Computed values

Formula; Case; Theory; Remark; Mean static permittivity (at fixed strain); Lowest principal static permittivity (at fixed strain); Middle principal static permittivity (at fixed strain); Highest principal static permittivity (at fixed strain)
tetragonal P42/nmc phase of ZrO2 with 6.25% of the O sublattice left vacant without charge compensation; no applied stress or strain, modeled with a Zr32O60 cell; DFT (LDA); "the same calculation in r2SCAN+rVV10 missed its lab check; the gap is narrow, which makes responses unsure"; 39.9; 21.2; 49.0; 49.5